Calculated properties

At the r2SCAN+rVV10 level, a loss peak (mostly the O-H stretch of OH bonded to two Al; the lower in wavenumber of 2 such) in the infrared difference spectrum (after less before, reacting groups only, field normal to the surface, 20 cm-1 line width) of the step O-H* + HfBr4 → O-HfBr3* + HBr on hydroxyl-covered (0001) face of alpha-Al2O3 with 15.3 bridged OH groups/nm² (slab model with a cell area of 1.4 nm²) (remark: such values missed their lab check in r2SCAN+rVV10; the product may have lower forms) shows a harmonic frequency ω of 3806 cm^-1. At the rev-vdW-DF2//r2SCAN+rVV10 level, the ligand transfer F* + NbCl5 → Cl* + NbFCl4, which hands Cl to the added Zr atom (originally bonded to 6 F) on β-ZrF4(100) + 1 ZrF4 unit (in-plane supercell area: 1.54 nm2) (remark: r2SCAN+rVV10 missed its lab check on barriers; a higher saddle may lie on the way; a lower path may exist) shows an intrinsic activation energy (relative to the adsorbed reactant) of 0.23 eV, an energy of the TS referenced to the separated reactants of -0.45 eV, a reverse barrier from the adsorbed products of 0.37 eV and an overall activation barrier including product desorption (maximum energy increase from any state to a subsequent one) of 0.90 eV. According to PBEsol + non-self-consistent spin-orbit coupling on rescaled r2SCAN geometries, a freestanding 1.22 nm (112) film of tetragonal Pt2Si (diplatinum silicide) (I4/mmm, #139) (6-atomic-layer film with current flowing along [11-1] at 300 K) (remark: not checked against measurements) has a conductance per unit width in the ballistic limit of 7.69 G₀/nm, a ballistic conductance per unit area of 0.489 ×10¹⁵ S/m², a specific ballistic conductance (G/A) divided by its bulk value of 0.646 and a fraction of bulk conductivity at the same constant scattering time of 0.476. At the r2SCAN+rVV10 level, the ligand transfer F* + AlH(CH3)2 → H* + AlF(CH3)2, which hands H to a top Si atom (originally bonded to 3 O and 1 F) on α-cristobalite SiO2(101) slab with a surface concentration of 4.9 F atoms per nm² (in-plane supercell area: 1.63 nm2) (remark: this method missed its lab check on barriers; a higher saddle may lie on the way) shows an intrinsic activation energy (relative to the adsorbed reactant) of 0.18 eV, an energy of the TS referenced to the separated reactants of -0.35 eV, a reverse barrier from the adsorbed products of 0.76 eV and an overall activation barrier including product desorption (maximum energy increase from any state to a subsequent one) of 0.61 eV. According to r2SCAN, one H atom captured by the Ni monovacancy in cubic NiSi2 (nickel disilicide) (Fm-3m, #225) (H coordinated by 2 Si) (remark: rough, from a coarse k-mesh) has a trace of the relaxation volume tensor of -1.0 Å³. According to DD-PBE0 on HSE06 geometries, Sn replacing Hf neighboring Cu in an interstitial position in monoclinic hafnia (P2_1/c, #14) (charge +2, spin 1/2, about C1 symmetry, nucleus: Hf with 7 O at 2.05 to 2.21 Å, 2.96 Å from the atom with the most spin) (remark: hardly checked against measurements for such a metal; the isotropic part lacks core polarization) has a ¹⁷⁷Hf Fermi contact hyperfine interaction of -3.69 MHz and a ¹⁷⁷Hf anisotropic hyperfine parameter b (A∥ = a + 2b) of 0.14 MHz. At the RPBE//r2SCAN+rVV10 level, the removal of one surface atom as RhBr3(g) on bare Rh(111) following bromine adsorption, 16.1 × 10¹⁴ cm⁻² Br added (in-plane supercell area: 0.75 nm2) (remark: not checked against measurements; a rebuilt layer, which a real surface needn't reach; an upper bound; r2SCAN+rVV10's magnetism here may be an artefact) shows an energy cost of removal at the easiest site found, with any ligands abstracted from the surface of 0.74 eV. At the HSE06 ΔSCF on r2SCAN+rVV10 geometries level, a C atom (in C5HF6O2; bonded to H and 2 C) of reacted hexafluoroacetylacetone (enol) (split into C5HF6O2 (on Ga and N) and H (on N)) on bare GaN(10-10) (coverage 1.01 per nm²) (remark: its lab check passed, but had no case like this; other products may be lower) shows a BE(C 1s) relative to E_vac of the surface prior to adsorption (single-line experimental calibration) of 289.41 eV. According to HSE06, N replacing O near the interface of an amorphous Al2O3 layer on amorphous InGaZnO4 (in the amorphous InGaZnO4, 2.5 Å away from interface 1) (remark: one site in one model; the glass itself may hold the carrier; includes a wider rearrangement of the stack; this method missed its lab check) has a (+5/-1) charge transition level above the VBM of amorphous InGaZnO4 of 2.17 eV. At the HSE06 level, Os replacing Zr in m-zirconium dioxide (charge +2, spin 1, about C1 symmetry, nucleus: Os with 7 O at 1.88 to 2.10 Å, part of the defect and with the most spin) (remark: transition-metal guests' couplings missed their lab check; much of the isotropic part may be the PAW potential's error; the PAW potential made test molecules' isotropic parts too large; the orbital term is left out, and may be large; the isotropic part lacks core polarization; in a test radical the isotropic part was over 25% off the all-electron value) shows a ¹⁸⁹Os isotropic hyperfine coupling constant of -307 MHz. According to PBEsol, the band of the umbrella of SiH3 bonded to Si (one mode per cell) at the reacting site after the step SiH3CH3(g) → SiH3* + CH3* (at two bonded surface atoms (bare Si and bare Si)) on otherwise H-covered Si(110) (1.3 nm² cell) (remark: the product may have lower forms) has a harmonic frequency ω of 805 cm^-1. According to r2SCAN+rVV10//rev-vdW-DF2, SiHI2 adsorbed on Si-terminated CoSi2(111) precovered with 3.6 CO per nm² (1.12 nm² cell) (remark: the same calculation in rev-vdW-DF2 missed its lab check on clean surfaces; an adsorbed state may be short-lived) has a weakening of adsorption relative to the clean surface (positive if weaker) of 0.31 eV. At the ωB97M-V/SMD//B3LYP-D4 level, the intermediate in the aqueous cleavage of the Sc-O bond of ScCl2(H2O)-OSc(OH)2(H2O) (a cluster model of Sc2O3) by HCl (3 further explicit waters, etchant at 1 mol/L, its parts already together, a path on which the metal first binds the new group; at this point: with the bond whole and a new group other than water on the metal) shows a Sc(central)–O(leaving) Wiberg index of 0.46, an IAO-derived charge of the scandium center of 1.05 e and an IAO partial charge of the leaving oxygen atom of -0.82 e. At the RPBE//r2SCAN+rVV10 level, the ligand transfer F* + SiCl4 → Cl* + SiFCl3, which hands Cl to the added Ga atom (originally bonded to 6 F) on GaF3(01-12) with an extra GaF3 formula unit (in-plane supercell area: 2.01 nm2) (remark: not checked against measurements; includes a rearrangement after desorption; the product has a lower form) shows a desorption energy of the volatile product of -1.38 eV. According to binary-encounter-Bethe (BEB) theory on G0W0 levels//ωB97X-D3(BJ), gaseous InH3(NMe3) (name: trihydrido(trimethylamine)indium) (remark: not checked against measurements) has an E(σ_max) for electron-impact ionization of 74 eV. At the rev-vdW-DF2 level, the reaction Mo(C6H6)(CO)3* → Mo(cyclo[CCHCHCHCHCH])(CO)3* + H* on Mo(110) precovered with 9.1 CO per nm² (1.75 nm² cell) (remark: this method missed its lab check on clean surfaces' barriers; the barrier may be too high, as the path starts above the reactants' lowest state; it binds differently on the clean surface) shows a transition-state destabilization relative to the clean surface, both energies referenced to the gas (positive = less stable) of 2.25 eV.